First-principles data

Formula; Symmetry; System; Method; Remark; Result
hafnium oxide (HfO2); No. 14; baddeleyite structure, axes a < b < c, β = 100°, in compression along [010], other stresses relaxed; PBEsol; "not checked against measurements; in r2SCAN an instability sets in before the peak"; "ideal strength in compression (first peak of true stress vs. strain) 29.0 GPa; engineering compression strain ε_peak corresponding to the peak stress 11 %"
lithium niobium oxide (LiNbO3); No. 161; LiNbO3-type structure, in compression along [10-10], other stresses relaxed; HSE06 on r2SCAN geometries; "not checked against measurements; in r2SCAN an instability sets in before the peak"; ideal strength in compression (estimated at the strain where the r2SCAN stress peaks) 54.0 GPa
MoSi2; I4/mmm; C11b structure, in compression along [100], other stresses relaxed; RPBE; "not checked against measurements; in r2SCAN an instability sets in before the peak"; "ideal strength in compression (first peak of true stress vs. strain) 50.5 GPa; engineering compression strain ε_peak corresponding to the peak stress 15 %"
Rh; No. 225; in compression along [100], other stresses relaxed; RPBE; "not checked against measurements; in r2SCAN an instability sets in before the peak"; "ideal strength in compression (first peak of true stress vs. strain) 28.1 GPa; engineering compression strain ε_peak corresponding to the peak stress 12.5 %"
Si; Fd-3m; in compression along [110], other stresses relaxed; HSE06 on r2SCAN geometries; "not checked against measurements; a rough estimate, from a coarse k-mesh"; ideal strength in compression (estimated at the strain where the r2SCAN stress peaks) 25.0 GPa
Ge; No. 227; in compression along [111], other stresses relaxed; PBEsol; not checked against measurements; "ideal strength in compression (first peak of true stress vs. strain) 17.0 GPa; engineering compression strain ε_peak corresponding to the peak stress 15 %"
gallium nitride (GaN); No. 186; wurtzite structure, in compression along [10-10], other stresses relaxed; r2SCAN; not checked against measurements; "ideal strength in compression (first peak of true stress vs. strain) 37.5 GPa; engineering compression strain ε_peak corresponding to the peak stress 16 %; ideal strength normalized by Young's modulus 0.124"